Simulation summary

β-Ga2O3, Sr-on-Ga substitution, Ga site surrounded by 6 O atoms averaging 2.00 Å away, m_tot(q = 0) = 1 μB, m_tot(q = -1) = 0 μB
functional: r2SCAN
remark: the same atoms are lower as another defect; such barriers missed their lab check, and real ones can be far lower
classical capture barrier from the configuration-coordinate curves (electron capture at charge 0): 0.40 eV